Task: estimate the r²SCAN+rVV10 result for HfO2 with the monoclinic P21/c structure and 6.25% cationic substitution by Sn (ε_xx = ε_yy = +2% referred to the polar phase's (001) plane, this phase's own lowest-energy orientation, one SQS realization, Hf30Sn2O64) (remark: not checked against measurements).
Answer: calculated band gap (counting any defect levels) 4.28 eV

Task: estimate the transition-state theory on r²SCAN+rVV10 result for the reaction [C4H10O3P]H* + MoCl5 → [C4H10O3P]MoCl4* + HCl at a full inhibitor layer of butylphosphonic acid (bound by BuPO3H2 → PC4H10O3* + ½ H2; 5.7 per nm²) on clean Ru(0001) surface (lateral cell area 1.57 nm², under 10 Pa of gas) (remark: not checked against measurements; each molecule is taken to wait as the bound ion; from a constrained structure, not a true saddle; the reference layer relaxed to a lower form; with estimated vibrations).
Answer: log10 of the reaction probability per collision (400 °C) -24.1

Task: estimate the HSE06 on r²SCAN geometries result for an In atom (bonded to 5 O; to 6 O without the defect; 2.52 Å from the defect) at interstitial H (charge -1; as H on metal; nearest metals In at 2.0 Å, In at 2.0 Å, In at 2.5 Å, In at 3.0 Å and Zn at 3.1 Å) in amorphous oxide with a metal composition of In:Ga:Zn = 10:1:1 (remark: such values missed their lab check, which had only other elements; a learned potential made the glass; usually not the lowest form at this charge).
Answer: quadrupole coupling C_Q of ¹¹⁵In 281 MHz

Q: What does ωB97M-V/C-PCM//B3LYP-D4 give for the aqueous oxidation of the Si-H bond of Si(OSiH3)3-H (a cluster model of silicon's native oxide) by H2O2 with F⁻ (3 extra explicit H2O, preassociated etchant at 1 mol/L, multistep oxidation) (remark: this method missed its lab check; the change with temperature is unreliable; probably too high, as this functional overestimates saddles with a long O-O bond)?
A: The log10 of the Eyring rate per bond in s⁻¹ (80 °C, 1 mol/L of preassociated etchant) is -5.2.

Q: What does LAK on r²SCAN geometries give for an O atom (bonded to 1 In and 2 Ga; 2.78 Å from the defect) at an O vacancy holding one H (charge +1; as H on metal; the missing O was bonded to 2 Ga and 1 Zn; nearest metals Ga at 1.8 Å, Zn at 1.8 Å, Ga at 2.9 Å, Zn at 3.8 Å and Ga at 3.9 Å) in amorphous InGaZnO4 (remark: such values missed their lab check; a learned potential made the glass)?
A: The quadrupole coupling C_Q of ¹⁷O is 6.05 MHz.

Q: What does RPBE//r²SCAN+rVV10 give for the reaction SiHCl* → Si* + HCl(g) (elimination from an adsorbed fragment; the group's Cl leaves with one of its own H atoms) bridging neighbouring atoms of two dimers in one row (Si and Si) on otherwise H-saturated Si(001)(2×1) (surface cell area 2.36 nm²) (remark: not checked against measurements; the reference surface relaxed to a lower form)?
A: The reaction energy (to the separated products) is 1.86 eV, the reaction energy (to the adsorbed products, before desorption) is 1.84 eV and the desorption energy of the gaseous product is 0.02 eV.

Task: estimate the r²SCAN+rVV10 result for polar orthorhombic (space group No. 29) ZrO2 with Ce on 6.25% of cation sites, the dopants arranged to fill adjacent cation planes normal to c in turn (relaxed lattice, Zr30Ce2O64 simulation cell) (remark: not checked against measurements).
Answer: Hill bulk modulus 208 GPa and Hill shear modulus 104 GPa

Q: What does optB86b-vdW give for 2L-HfS2 (antiparallel, AbC AcB → AbC BaC sliding) (biaxial strain ε = +2%, site order: bottom to top, uppercase = anion) (remark: the same calculation in r2SCAN+rVV10 missed its lab check; sensitive to the choice of valence shells)?
A: The width of a shear domain wall (Frenkel-Kontorova model) is 4.67 nm.

Q: What does r²SCAN on r²SCAN+rVV10 geometries give for an N atom (in C7H12HfNS; bonded to 2 C and Hf) of the adsorbed product of the step O-Hf(C5H5)(NMe2)2* + H2S → O-Hf(C5H5)(NMe2)(SH)* + HNMe2 (earlier: HfCp(NMe2)3 binds at O-H and loses NMe2 as HNMe2) on hydroxylated α-cristobalite SiO2(101) (single silanols, 4.9 OH/nm²) (surface concentration Γ = 0.61 nm⁻²) (remark: the product may have lower forms)?
A: The Bader charge of N (ground state) is -1.31 e, the Bader charge of N (with the core hole, counting its charge) is -1.20 e and the adsorbate's gain of Bader electrons with the core hole (which overstates the charge transfer) is 0.11.

Q: What does r²SCAN+rVV10 give for the reaction O-H* + Ru(EtCp)(NC4H4) → O-Ru(NC4H4)* + EtCpH (Ru(EtCp)(NC4H4) = (ethylcyclopentadienyl)(pyrrolyl)ruthenium) on a-MoO3 surface (4.1 OH nm⁻²) representing the native oxide of molybdenum (1.46 nm² surface unit cell) (remark: one patch of a glass that a learned potential made)?
A: The length of the new Ru-O bond in the product is 1.97 Å.

Task: estimate the transition-state theory on HSE06-D3(BJ)//r²SCAN+rVV10 result for tricarbonyl(trimethylenemethane)ruthenium adsorbed on a full inhibitor layer of aniline (bound by aniline + OH* → C6H6N* + H2O; 4.5 per nm²), less one molecule per cell, on a-Al2O3 with a surface OH coverage of 7.2 per nm² (1.11 nm² surface unit cell) (remark: not checked against measurements; one patch of a glass that a learned potential made; the slab has a lower form; with estimated vibrations).
Answer: log10 of the rate constant of molecular desorption in s⁻¹ (150 °C) 12.5

Q: What does scalar-relativistic MP2 give for an isolated pair of neutral Y and Ag atoms (lowest electronic state found, head-on collision, by centre-of-mass energy) (remark: not checked against measurements; less sure, as one determinant describes the pair poorly)?
A: The distance of closest approach (at 30 eV) is 1.429 Å.

Task: estimate the r²SCAN-D4//PBE0-D3(BJ) result for the gas-phase reaction WCl3(NMe2)3 → WCl3(NMe2)2 + NMe2 (remark: not checked against measurements).
Answer: bond dissociation enthalpy at 298 K 206.0 kJ/mol

Task: estimate the HSE06-D3(BJ)//r²SCAN+rVV10 result for the reaction ZrH* + 3 F* → Zr vacancy + ZrHF3(g) at a top Zr atom (originally bonded to already come out onto the surface, 6.4 Å from its site, and has 6 F) on fluorine-terminated m-ZrO2(-111) with a F surface density of 18.0 nm⁻² (restructured surface, 1.33 nm² supercell) (remark: not checked against measurements; includes a rearrangement of the surface; the surface has many rebuilt forms, and lower ones may exist; the surface is metastable, as it has a lower form).
Answer: desorption energy of the etch product 2.47 eV

Q: What does RPBE//rev-vdW-DF2 give for the reaction Al(CH3)2F* → Al(CH3)2* + F* on Al-terminated γ-TiAl(110) (remark: the top lies below the separated reactants or products)?
A: The activation barrier from the adsorbed reactant is 0.46 eV and the energy of the transition state relative to the gas-phase reactant is -0.22 eV.

Task: estimate the binary-encounter-Bethe (BEB) theory on Hartree-Fock orbitals with an ωB97M-V threshold result for gaseous IrF (name: iridium monofluoride) (remark: not checked against measurements; its ionization threshold is unsure; Hartree-Fock's electronic state may differ from DFT's).
Answer: electron-impact ionization rate coefficient (Maxwellian electrons, kT = 2 eV) 1.8e-16 m³/s, electron-impact ionization rate coefficient (Maxwellian electrons, kT = 3 eV) 1.4e-15 m³/s, electron-impact ionization rate coefficient (Maxwellian electrons, kT = 5 eV) 8.8e-15 m³/s and electron-impact ionization rate coefficient (Maxwellian electrons, kT = 10 eV) 4.4e-14 m³/s